Q: What does optB88-vdW give for Ti substituting for Hf (next to 1 C and 5 N) in Hf2ZrCN2 (space group I4mm) (10% Ti)?
A: The density of states within about 0.4 eV of the Fermi level is 0.254 states/eV per atom.

Task: estimate the PBE result for a neutral Ag vacancy in SrAg2 (space group Imma) (24-atom cell).
Answer: density of states within about 0.4 eV of the Fermi level 0.406 states/eV per atom

Task: estimate the PW91 result for SrCaCrReO₆ (space group F-43m) (remark: doubtful).
Answer: density of states within about 0.4 eV of the Fermi level 0.224 states/eV per atom, spin polarisation near the Fermi level -87.60 % and largest spin moment on one atom 2.301 μB

Task: estimate the r2SCAN result for substitutional Ga on the Al site in intermetallic RuPtAl₂ (space group Fm-3m) (12.5% Ga-doped).
Answer: density of states within about 0.4 eV of the Fermi level 0.315 states/eV per atom

Q: What does revTPSS give for substitutional Ge on the N site (site 2 of 5) in Ga₆N₅P (space group P3m1) (1/15 substitution)?
A: The density of states within about 0.4 eV of the Fermi level is 0.100 states/eV per atom.

Task: estimate the PBE+D3 result for substitutional Bi on the Te site (site 4 of 5) in In₂Sb₂SeTe₅ (space group Cm) (20% Bi-doped).
Answer: density of states within about 0.4 eV of the Fermi level 0.367 states/eV per atom

Q: What does LDA give for Se substituting for B in HfTiBN (space group R3m) (25% Se)?
A: The density of states within about 0.4 eV of the Fermi level is 0.379 states/eV per atom.

Q: What does r2SCAN give for intermetallic Rh₂AgCu (space group P1)?
A: The density of states within about 0.4 eV of the Fermi level is 1.021 states/eV per atom.